Simulation summary

Within PBEsol, Si: silicon with 1 As and 1 B added, and 1 Si removed, in charge state +1, structure 64b2b4 is found to have an energy change from the start of -0.18 eV.
monoclinic-phase HfO₂ after incorporation of 1 carbon and 4 hydrogen atoms (defect charge +2, structure no. 790080) was studied in PBEsol, where its energy change from the start equals 0.93 eV.